First-principles data

Task: estimate the r²SCAN result for Zn5Al in Amm2.
Answer: average Bader volume of Zn 15.3 Å³ and average Bader volume of Al 13.1 Å³

Q: What does r²SCAN+rVV10 give for monoclinic NH₄SCN in P2₁/c, no. 14?
A: The effective electron mass in the b direction is 0.74 m0, the conduction-band effective mass at 32° from [101̄] is 1.5 m0 and the conduction-band effective mass at 24° from [101] is 2.6 m0.